First-principles data

| Formula | Space group | Case | Theory | Calculated energy gap [eV] |
|---|---|---|---|---|
| TiRh2 | Cmmm, No. 65 | (100) face, 7.6 Å thin film | rev-vdW-DF2 | 0.0 |